Computed values

Compound, Space group, System, Theory, Remark, Result, observed
NbCo2Ni2Ag, Imm2, -, LDA, -, theoretical VBM–CBM gap 0.00 eV, -
Co2 Ni2 Pd1, No. 139, "(110) surface plane, 7.2 Å slab", HISS, -, theoretical VBM–CBM gap 0.00 eV, -
Bi2 O2 Sr2 Te3, No. 12, "neutral antisite Bi on the Sr sublattice (BiSr), 27-site supercell, all Δμ = 0 relative to the elemental phases", HSE06, doubtful: it includes the strain energy of another functional's geometry, formation energy 5.07 eV, -
Ba4SnSi3Ge4, P1, -, PBEsol, -, "near-Fermi-level density of states (DOS, window half-width ≈ 0.4 eV) 0.260 states/eV per atom; mixing enthalpy with respect to P2/c BaSiGe and P2/c BaSnGe 10.67 meV per atom", -
Pd8GaTe2, P-1, "(001) surface, 12.7 Å film", HSE06, -, "near-Fermi-level density of states (DOS, window half-width ≈ 0.2 eV) 0.327 states/eV per atom", -
B1 N1 Ti2, No. 63, "(001) surface plane, 4.5 Å slab", HISS, doubtful: it includes the strain energy of another functional's geometry, E_surf 3.13 J m-2, -
Co6 Ru1, No. 148, "(10-11) surface plane, 12.4 Å slab", HSE06, -, "near-Fermi-level density of states (DOS, window half-width ≈ 0.2 eV) 0.305 states/eV per atom; spin polarization P close to the Fermi level -30.56 %; highest spin moment of any atom 2.251 μ_B", -
Y2GeO5, C2/c, "Si substituting for O (site 5 of 5), 1 in 20", SevenNet-0 (machine-learned potential), -, energy of substitution 6.82 eV, -
Ag3 Hf2 Pd1, No. 99, "substitutional Cu on the Pd site (CuPd), 1/4 substitution", PBEsol, -, a 3.467 Å; lattice parameter c 8.718 Å; average distance from the dopant site to its 10 nearest neighbors 2.813 Å; ΔV/V (per-atom volumes) -0.527 %, -
ramsdellite titanium dioxide, -, "substitutional Mg on the Ti site (MgTi), 1/8 substitution", HSE06, -, theoretical max. energy gap near EF 2.529 eV; theoretical energy separation between the highest filled and lowest empty states 2.529 eV; total magnetization of the cell 2 μ_B; highest spin moment of any atom 0.556 μ_B, "undoped TiO2 (anatase, I41/amd): band gap 3.3 eV (298 K, stated as direct)"
NaAg2SbBr6, R3, "neutral Ag vacancy (site 1 of 2), 30-atom cell, from the pure elements", HSE06, doubtful: it includes the strain energy of another functional's geometry, formation energy 1.46 eV, -
In1 Se3 Y4, No. 139, -, PET-OMat-S (machine-learned potential), -, bulk modulus 65 GPa, -
Fe1 Ga1 Rh1 Ru1, No. 216, "(110) surface plane, 4.2 Å slab", r2SCAN, doubtful, E_surf 2.21 J m-2, -
As1 Cd1 P1 Si1, No. 9, "(010) surface plane, 4.1 Å slab", HISS, -, theoretical VBM–CBM gap 2.03 eV, -
Au1 O1 Y1, No. 129, "(100) surface plane, 7.6 Å slab", HISS+SOC, -, valence band maximum below the vacuum level 4.01 eV, -
Hf1 S2 Ta1 Te2, -, two-dimensional structure, PBEsol, -, "near-Fermi-level density of states (DOS, window half-width ≈ 0.4 eV) 0.424 states/eV per atom", -
Ge3 In1 Ir4 Sr2, No. 115, "neutral Ir vacancy (VIr) (site 2 of 3), 30-site supercell, all Δμ = 0 relative to the elemental phases", r2SCAN, -, formation energy 1.39 eV, -
Ni1 Ru1 Si2 Sr1, No. 119, "substitutional Cu on the Ni site (CuNi), 1/5 substitution", HSE06, -, energy of substitution 1.14 eV, -
Ge2 Nb1 Ru3, No. 123, "(110) surface plane, 8.5 Å slab", r2SCAN+D3(BJ)+SOC, -, E_surf 2.03 J m-2, -
Al1 Mg1 Y1, No. 189, "(10-10) surface plane, 6.3 Å slab", r2SCAN, -, E_surf 1.40 J m-2, -
TiV8Mo3, P3m1, "Ta substituting for Mo (next to 3 Mo, 1 Ti and 12 V), 1 in 9", PBEsol, -, energy of substitution -0.46 eV, -
Au1 Hf1 In1, No. 187, "substitutional Ni on the Au site (NiAu), 1/12 substitution", SevenNet-l3i5 (machine-learned potential), -, energy of substitution 0.17 eV, -
In1 Mg2 N4 P1, No. 31, "substitutional Ge on the In site (GeIn), 1/8 substitution", TM, doubtful: it includes the strain energy of another functional's geometry, energy of substitution 1.03 eV, -
Ge1 Pt4 Si3 Ta4, No. 8, -, r2SCAN, -, mean separation ⟨d⟩ between germanium and its 11 closest neighbors 2.787 Å; mean separation ⟨d⟩ between silicon and its 11 closest neighbors 2.776 Å, -
Ni2 Sb1 Zr2, No. 127, "(101) surface plane, 9.6 Å slab", r2SCAN, -, work function φ 3.45 eV, -
Ir1 Mn1 Ta1 Ti1, -, "(110)-oriented film, thickness ≈ 9 Å", PBEsol, -, a 4.331 Å; b 6.125 Å; average nearest-neighbor distance 2.546 Å; thickness between the outermost atoms 6.658 Å, -
Be1 Sb2 Sn1, -, "(110)-oriented film, film thickness ~11 Å, plane indexed on the ordered lattice, As replacing the outermost Sb atoms", HSE06, -, theoretical VBM–CBM gap 0.47 eV, -
In1 Pd2 Pu2, No. 127, "(100) surface plane, 11.1 Å slab", LDA, not the ground state, "near-Fermi-level density of states (DOS, window half-width ≈ 0.2 eV) 3.954 states/eV per atom; spin polarization P close to the Fermi level 83.21 %; highest spin moment of any atom 5.392 μ_B", -
As2 Ni3 Sb2, No. 14, "(010) surface plane, 6.4 Å slab", HISS, -, "near-Fermi-level density of states (DOS, window half-width ≈ 0.2 eV) 0.583 states/eV per atom", -
Mo5CrC6, Imm2, "P substituting for C (next to 1 Cr and 5 Mo), 1 in 12", HSE06, -, energy of substitution 0.58 eV, -
L12 Fe3Ga, Pm-3m, "Cu substituting for Ga, 1 in 8", MACE-MPA-0 (machine-learned potential), -, energy of substitution 0.88 eV, -
Ba1 Ir1 Rh1 Sn2, No. 129, -, LDA, -, "near-Fermi-level density of states (DOS, window half-width ≈ 0.2 eV) 0.772 states/eV per atom", -